GeSnO₄(001) surface (P2₁/c), 10.3 Å film / PBE+D3 / IP 7.20 eV
MnFeNi (I4mm) / MACE-MPA-0 (machine-learned potential) (remark: without LO-TO splitting) / highest-frequency Γ mode without LO–TO splitting 215 cm-1
SnGeSb₄Te₈ (Cm), freestanding sheet, 1 layer / PET-OMat-S (machine-learned potential) (remark: doubtful: it includes the strain energy of another functional's geometry) / formation energy per atom -0.12 eV/atom
Cu₃In₂AlO₆ (C2/m) / GGA-PBE / effective mass of electrons 0.50 m₀
Sn₂Pt₂S₇Se (Cm), freestanding sheet, 1 layer / PBE+D3(BJ) (remark: doubtful) / IP 6.29 eV
cassiterite (tin dioxide), (001) surface, 4.8 Å film / r²SCAN / CBM depth below vacuum 5.61 eV [measured: SnO2 (P42/mnm): electron affinity 4.8 eV]
NaYAsBr (P4/mmm), neutral Br-site vacancy, 32-atom cell, from the pure elements / MACE-MPA-0 (machine-learned potential) / defect formation enthalpy ΔHf 3.52 eV
Ag₂Bi₂TeSCl₄ (Amm2) / GGA-PBEsol (remark: doubtful: the cell and its end members may not have kept one structure) / ΔE_mix vs. Cmcm AgBiSCl₂ and Cmcm AgBiTeCl₂ -3.957 meV atom⁻¹